Calculated properties

PBEsol gives the neutral chlorine vacancy (2-fold site) in orthorhombic osmium tetrachloride (#65) (periodic cell with 30 atoms) a calculated gap between filled and empty levels of 0.176 eV. PBEsol predicts that substitutional nickel on the gold site in trigonal AcAuAsH (#156) (substituted fraction x = 1/8) has a calculated gap between filled and empty levels of 0.000 eV. r2SCAN predicts that substitutional mercury on the indium site (site 3 of 5) in monoclinic In<sub>5</sub>Ga<sub>2</sub>P<sub>3</sub>Sb<sub>4</sub> (#8) (substituted fraction x = 1/15) has a calculated gap between filled and empty levels of 0.000 eV. HSE06 predicts that substitutional mercury on the bismuth site (site 1 of 2) in trigonal GeBi<sub>4</sub>Te<sub>7</sub> (#164) (substituted fraction x = 1/12) has a calculated gap between filled and empty levels of 0.000 eV. HSE06 predicts that B substituting for C in HgFeC4N4S4 (I-4) (12.5% B) has a calculated gap between filled and empty levels of 1.702 eV, a net spin moment of the cell of 9 μB and a largest spin moment on one atom of 4.021 μB. HSE06 gives monoclinic In<sub>5</sub>Ga<sub>3</sub>As<sub>3</sub>Sb<sub>5</sub> (#8) a calculated gap between filled and empty levels of 0.018 eV. PBEsol predicts that As substituting for O (site 1 of 5) in CaGe2O5 (P-1) (1 in 20) has a calculated gap between filled and empty levels of 0.356 eV. HSE06 predicts that Ba2LaRh (P4/nmm) has a calculated gap between filled and empty levels of 0.000 eV. HSE06+D3(BJ) predicts that substitutional phosphorus on the sulfur site (site 3 of 5) in trigonal Mo<sub>4</sub>S<sub>5</sub>Se<sub>2</sub>Te (#156) (substituted fraction x = 1/15) has a calculated gap between filled and empty levels of 0.000 eV. HSE06 predicts that orthorhombic Tl<sub>2</sub>PdCl<sub>3</sub>Br (#38) has a calculated gap between filled and empty levels of 1.968 eV. HSE06 gives substitutional bismuth on the tellurium site (next to 1 Ag and 2 In) in tetragonal AgIn<sub>4</sub>AlTe<sub>8</sub> (#111) (substituted fraction x = 1/16) (remark: doubtful: a missing or small moment may come from starting with too little spin, or none) a calculated gap between filled and empty levels of 0.000 eV, a net spin moment of the cell of 0.000 μB and a largest spin moment on one atom of 0.000 μB. vdW-DF2 predicts that the neutral molybdenum vacancy (next to 2 S) in orthorhombic WMo<sub>3</sub>S<sub>4</sub>Te<sub>4</sub> (#25) (periodic cell with 24 atoms) has a calculated gap between filled and empty levels of 0.000 eV. r2SCAN gives a neutral Ga-on-B antisite in Ga3BNP3 (Amm2) (48-atom cell) a calculated gap between filled and empty levels of 0.017 eV. PBEsol predicts that neutral antisite germanium on the silicon sublattice (site 1 of 4) in orthorhombic Si<sub>8</sub>C<sub>7</sub>Ge (#38) (periodic cell with 32 atoms) has a calculated gap between filled and empty levels of 0.000 eV. LDA gives Ge substituting for Sb (site 2 of 4) in Ga5Al2P3Sb4 (Cm) (1 in 12) a calculated gap between filled and empty levels of 0.000 eV. HISS predicts that substitutional germanium on the antimony site (site 2 of 2) in monoclinic Rb<sub>3</sub>KAg<sub>2</sub>Sb<sub>2</sub> (#6) (substituted fraction x = 1/8) has a calculated gap between filled and empty levels of 0.973 eV, a net spin moment of the cell of 1 μB and a largest spin moment on one atom of 0.264 μB.